First-principles data

formula, space group, case, method, remark, result
Ca3 Co1 O6 Sc1, "R-3c, No. 167", "Zn_Co, sublattice concentration 1/4", PBE0, -, calculated gap between filled and empty levels 2.459 eV; net spin moment of the cell 1 μB; largest spin moment on one atom 1.025 μB
In3 N2 P1, "Cc, No. 9", "Se_P, sublattice concentration 1/6", HSE, -, calculated gap between filled and empty levels 0.000 eV
chalcopyrite zinc tin diarsenide, "I-42d, No. 122", "Pd_Sn, sublattice concentration 1/8", HSE, -, calculated gap between filled and empty levels 0.000 eV
S1 Se1 Zr1, "Pmn21, No. 31", "Te_S (site 2 of 2), with 25% tellurium", HSE06+D3(BJ), -, calculated gap between filled and empty levels 0.155 eV
K2 Mn3 S4, "P2/c, No. 13", -, GGA-PBEsol, not the ground state, calculated gap between filled and empty levels 0.097 eV; calculated widest gap near the Fermi level 0.336 eV
In8Te3Se3S2, Pm, "neutral In-on-Te antisite (site 2 of 3), 32-atom cell", HSE06+D3(BJ), -, calculated gap between filled and empty levels 0.000 eV
As3 B1 In2, "P3m1, No. 156", "V_As[0] (site 5 of 6), 48-atom simulation cell", r²SCAN, -, calculated gap between filled and empty levels 0.000 eV
In3Ga2AlN6, R3, "Pb substituting for Ga (site 1 of 2), 1 in 4", DD-r2SCANH, -, calculated gap between filled and empty levels 0.519 eV; net spin moment of the cell 0.995 μB; largest spin moment on one atom 0.184 μB
Ga3 In3 P1 Sb5, "Cm, No. 8", -, GGA-PBEsol, -, calculated gap between filled and empty levels 0.000 eV
Ga4 In2 P1 Sb5, "P3m1, No. 156", "As_Sb (site 1 of 5), sublattice concentration 1/20", HSE, -, calculated gap between filled and empty levels 0.000 eV
cubic tricopper nitride, -, "Hg_Cu, sublattice concentration 1/24", r²SCAN, -, calculated gap between filled and empty levels 0.000 eV
SrSn4Se5, C2/m, "As substituting for Se (site 2 of 3), 1 in 15", HSE, -, calculated gap between filled and empty levels 0.000 eV
Hf1 S1 Se3 Sn1, "P2/m, No. 10", "Ga_Sn (next to 2 S and 4 Se), sublattice concentration 1/4", HSE06+D3(BJ), -, calculated gap between filled and empty levels 0.000 eV
Li3IrO4, P-1, "neutral Li vacancy (site 2 of 2), 32-atom cell", GGA-PBEsol, "doubtful: the moment doesn't fit the electron count, so bands are partly filled on this k-mesh", calculated gap between filled and empty levels 0.000 eV
strontium zirconium trioxide, "C2/m, No. 12", "V_Zr[0], 40-atom simulation cell", DSH, -, calculated gap between filled and empty levels 2.424 eV; net spin moment of the cell 4 μB; largest spin moment on one atom 0.939 μB
As5 Ga4 In2 P1, "P3m1, No. 156", "Pb_In (next to 1 As and 3 P), with 25% lead", HSE, doubtful: the cell isn't fully relaxed, calculated gap between filled and empty levels 0.000 eV; net spin moment of the cell 1 μB; largest spin moment on one atom 0.218 μB